Compound & Theory & Remark & Result \\
\hline
BL HfSe$_3$ & r²SCAN+rVV10 & - & out-of-plane interlayer stiffness 58.7 GPa/nm; interlayer shear stiffness 16.0 GPa/nm; van der Waals gap (nucleus to nucleus) 3.198 Å \\
bilayer AlSiTe3 & r²SCAN+rVV10 & - & out-of-plane interlayer stiffness 40.0 GPa/nm; interlayer shear stiffness 10.4 GPa/nm; van der Waals gap (nucleus to nucleus) 3.625 Å \\
BL In$_2$S$_5$ & r²SCAN+rVV10 & - & out-of-plane interlayer stiffness 83.4 GPa/nm; interlayer shear stiffness 35.8 GPa/nm; van der Waals gap (nucleus to nucleus) 2.554 Å \\
bilayer ZnC4H2O4(H2O)2 & r²SCAN+rVV10 & this method failed a lab check: normal stiffness & out-of-plane interlayer stiffness 114.7 GPa/nm \\